Computed values

Crystal; Symmetry; Theory; Result
Fe2Ni; C2/m; DFT-r2SCAN; "DOS within ~0.4 eV of E_F 0.952 states/eV per atom; spin polarization P close to the Fermi level -72.11 %; largest atomic spin magnetic moment 2.958 μB"
monoclinic ordered Ta0.5Nb0.5Pd2; C2/m; rVV10; DOS within ~0.4 eV of E_F 0.630 states/eV per atom
fluorite-type SnO2; Fm-3m; DFT-PBEsol; DOS within ~0.4 eV of E_F 0.270 states/eV per atom
La2Au4ZnCd3; C222; WC; DOS within ~0.4 eV of E_F 0.524 states/eV per atom